Calculated properties

formula	system	functional	remark	weakening of adsorption relative to the clean surface (positive if weaker) [eV]
N$_2$H$_4$ on the Ru(0001) surface at a cod precoverage of 1.3 molecules nm⁻²	1.59 nm² cell, cod: 1,5-cyclooctadiene	rev-vdW-DF2	this method missed its lab check on clean surfaces; the clean surface's cell may differ in width	0.40
SiH(CH$_3$)$_3$ on (CH$_3$)$_3$CN-precovered Mo(110) (2.9 (CH$_3$)$_3$CN/nm²)	1.75 nm² cell	r2SCAN+rVV10//rev-vdW-DF2	the same calculation in rev-vdW-DF2 missed its lab check on clean surfaces; an adsorbed state may be short-lived; it may split as it lands; the clean surface's cell may differ in width	0.13